Calculated properties

We ran HSE on O3 V1 Zn1 (100) in Pnma, no. 62 (slab thickness = 7.7 Å) (remark: doubtful) and found that its computed VBM–CBM gap is 1.02 eV.
We ran r2SCAN+rVV10 on SrAgZnSi2 in I-4m2 and found that its mean density of states in a window of roughly ±0.4 eV centred on E$_F$ is 0.213 states/eV per atom.